Computed values

| compound | symmetry | system | method | remark | result | observed |
|---|---|---|---|---|---|---|
| MgI2 | - | sheet, two layers, turned 180°, I over I | HSE06 hybrid DFT | - | theoretical band-gap energy 4.47 eV | - |
| TiCo2Al | P4/mmm | - | GGA-PBE | - | net spin moment 0.22 Bohr magnetons per atom | TiCo2Al (L2_1, Fm-3m): saturation moment per atom 0.177 μB |
| InMgSiN3 | Cc | - | r2SCAN meta-GGA | - | average bond length from Mg to its 4 closest atoms 2.092 angstrom | - |
| NaLiMgGeO4 | Cm, no. 8 | 1 + 1 superlattice | revPBE+D3(BJ) | doubtful: it includes the strain energy of another functional's geometry | ΔEf -2.12 eV per atom | - |
| GeSb2STe3 | - | sheet, two layers, parallel, Te over Te | DFT-LDA | doubtful: the k-mesh, or the interpolation on it, may be too coarse | E_vac − EF 4.47 eV | - |
| tungsten disulphide | - | sheet, two layers, turned 180°, S over S | PET-OMAD-S+D3(BJ) (machine-learned potential) | - | binding energy per unit area between the two layers 0.616 J m⁻² | - |
| TiNbMo2 | C2/m, no. 12 | - | r2SCAN+SOC | - | density of states within about 0.4 eV of the Fermi energy 0.996 states/eV per atom | - |
| ZrCl | - | sheet, two layers, parallel, Cl over Cl | DFT-LDA | - | E_vac − EF 4.07 eV | - |
| MnCoPt2Pd2Ni2 | Pmmm, no. 47 | 2 + 2 superlattice | PET-OMat-S (machine-learned potential) | - | average volume per atom 13.6 Å^3/atom | - |
| CsSnI2Br perovskite | P4/mmm, no. 123 | - | MS2 | - | ΔEf -1.16 eV per atom | - |
| MgCdSeS | Pc | 2 + 2 superlattice | GGA-PBEsol | doubtful | harmonic average of the effective mass of holes over crystal directions 0.765 m_0 | - |
| InGaSeTe | - | sheet, two layers, turned 180°, Se over In | PBE+D3(BJ) | doubtful | EA 4.57 eV | - |